First-principles data

crystal  symmetry  system  functional  remark  result  lab value
Fe2P  P-62m  Cl substituting for P (site 2 of 2), 1 in 9  PBE  -  electronic density of states near the Fermi level (within about 0.4 eV) 0.855 states/eV per atom; spin polarization near E<sub>F</sub> -48.60 %; net spin magnetization integrated over the cell 24.82 Bohr magnetons; max. atomic spin moment m<sub>s</sub> 2.239 Bohr magnetons  -
rock-salt ZrC  -  -  WC  -  bulk modulus K 235 GPa  bulk modulus 214.2 GPa (NaCl type (B1), 298 K, porous sample, density 6.118 g/cm3)
CsCl  Pm-3m  (110) surface, 8.4 Å film  LDA  -  electron affinity 1.2 eV  -
InB5N6  Cm  -  PBEsol  -  average electron effective mass 0.49 m_0  -
N2 Nb1 Ta1  P-6m2  neutral O interstitial (O<sub>i</sub>), 36-site supercell  LDA  -  largest host-atom relaxation distance 0.147 Å  -
Al3 N4 Y1  Cm  substitutional C impurity at the N site (C<sub>N</sub>) (site 3 of 8), doped with 12.5% carbon  PBE  -  net spin magnetization integrated over the cell 1 Bohr magnetons; max. atomic spin moment m<sub>s</sub> 0.218 Bohr magnetons  -
Sc1 Si2 V1(010) slab  Pmc2<sub>1</sub>  15.1 Å thick layer  PBEsol  -  E<sub>surf</sub> 2.0 J m⁻²  -
SnGeSiN4  -  (100) film, about 14 Å thick (on the ordered crystal's own axes)  PBEsol  -  lattice parameter a 3.123 Å; unit-cell parameter b 8.198 Å; average nearest-neighbor distance 1.802 Å; vertical height h between the lowest and highest atoms 12.04 Å  -
As1 Ni1 P1  Pca2<sub>1</sub>  -  LDA  -  electronic density of states near the Fermi level (within about 0.4 eV) 0.236 states/eV per atom  -
Al1 Ga1 In1 Li3 O6  Cm  -  PBE+D3(BJ)  -  mean atomic volume 9 Å3/atom  -
hexagonal CdS  -  -  PBEsol  -  lattice parameter a 4.129 Å; c-axis lattice parameter 6.720 Å  a = 4.137 Å (wurtzite, 300 K)
ferroelectric orthorhombic HfO<sub>2</sub>(100) slab  -  5.2 Å thick layer  PBEsol  -  electron affinity 3.4 eV  HfO2 (phase not stated): electron affinity 2.7 eV
Ru2Si  Pnma  (001) surface, 11.1 Å film  PBEsol  -  average nearest-neighbor distance 2.416 Å; extent of the slab's atomic coordinates along the surface normal 9.602 Å; minimum atomic pair distance r<sub>min</sub> 2.329 Å  -
Ge1 Si1  C2/m  neutral Si antisite on the Ge site (Si<sub>Ge</sub>), 36-atom supercell under -1% (11-20) biaxial strain ({110} of the parent cubic lattice)  HSEsol  -  calculated max. energy gap near E<sub>F</sub> 0.902 eV; calculated occupied-unoccupied gap 0.902 eV  Si0.5Ge0.5 (alloy, amorphous): optical gap 1.43 eV (film, hydrogenated a-Si,Ge:H, about 50 at.% Ge, magnetron sputtered, Tauc plot)
hexagonal diamond Si  -  -  HSE06@PBE  -  calculated smallest direct gap 1.689 eV  Si (Fd-3m): smallest direct gap 3.5 eV (298 K, at zone centre)
fcc Ru  -  substitutional Fe (Fe<sub>Ru</sub>), 1 out of 27  r2SCAN  doubtful: it includes the strain energy of another functional's geometry  ΔE<sub>sub</sub> 0.3 eV  -
Ca1 O4 Zn3  Amm2  substitutional N impurity at the O site (N<sub>O</sub>) (next to 2 Ca and 2 Zn), doped with 12.5% nitrogen  r2SCAN  -  net spin magnetization integrated over the cell 1 Bohr magnetons  -
SiGe5N8  Cc  neutral Ge vacancy (site 5 of 5), 28-atom cell  r2SCAN  -  net spin magnetization integrated over the cell 4 Bohr magnetons; max. atomic spin moment m<sub>s</sub> 0.704 Bohr magnetons  -
NaCuSe  P4/nmm  (100) surface, 10.1 Å film  r2SCAN  -  E<sub>surf</sub> 0.5 J m⁻²  -
Pt1 Sn4  Ccce  -  WC  -  electronic density of states near the Fermi level (within about 0.2 eV) 0.303 states/eV per atom  -
Ir1 Mn1  P4/mmm  -  LDA  -  electronic density of states near the Fermi level (within about 0.2 eV) 1.105 states/eV per atom; average v<sub>F</sub> 4.553 10⁵ m/s; spin polarization near E<sub>F</sub> 0.60 %  -
MgZnO2  P3m1  neutral Mg vacancy (site 2 of 3), 36-atom cell  PBEsol  doubtful: the moment doesn't fit the electron count, so bands are partly filled on this k-mesh  net spin magnetization integrated over the cell 1.746 Bohr magnetons; max. atomic spin moment m<sub>s</sub> 0.294 Bohr magnetons  -
CsCNS  Pnma  (100) surface, 11.9 Å film  PBE0@PBE  -  calculated smallest direct gap 5.893 eV  -
In1 Mo3 Te3  P6<sub>3</sub>/m  -  PET-OMAD-S (machine-learned potential)  -  G<sub>Hill</sub> 23.37 GPa; Hill Young's modulus E<sub>H</sub> 58.00 GPa; elastic stiffness constant C<sub>11</sub> 46.51 GPa; elastic stiffness constant C<sub>12</sub> 19.56 GPa; elastic stiffness constant C<sub>13</sub> 18.82 GPa; elastic stiffness constant C<sub>33</sub> 176.7 GPa  -